amorphous indium gallium zinc oxide with an atomic ratio of In:Ga:Zn = 1:3:2, Ga atom (bonded to 4 O; 3.28 Å from the defect) at interstitial H (charge -1; as H on metal; nearest metals Zn at 1.7 Å, Zn at 1.7 Å, Zn at 2.4 Å, Zn at 3.1 Å and In at 3.1 Å); DFT-r2SCAN (remark: not checked against measurements; a learned potential made the glass; usually not the lowest form at this charge; without the cell's charged background, about 0.2 eV higher per unit of positive charge; with the core hole its sign may differ); ΔEB(Ga 1s, initial state) with respect to the pristine-film Ga average: -0.12 eV; initial-state ΔBE(Ga 1s) vs. the same atom without the defect: -0.07 eV
low-density amorphous InGaZnO4 (5.53 g/cm³), Ga atom (bonded to 4 O; 3.65 Å from the defect) at an O vacancy holding one H (charge -1; as H on metal; the missing O was bonded to 1 In and 2 Ga; nearest metals Ga at 1.6 Å, In at 2.1 Å, Ga at 2.5 Å, Zn at 3.4 Å and In at 3.5 Å); DFT-r2SCAN (remark: not checked against measurements; a learned potential made the glass; metals trap two of the electrons, and in HSE06 such forms are almost never as stable as charge +1; includes a lasting rearrangement of the glass; without the cell's charged background, about 0.2 eV higher per unit of positive charge; with the core hole its sign may differ); ΔEB(Ga 1s, initial state) with respect to the pristine-film Ga average: -0.35 eV; initial-state ΔBE(Ga 1s) vs. the same atom without the defect: -0.10 eV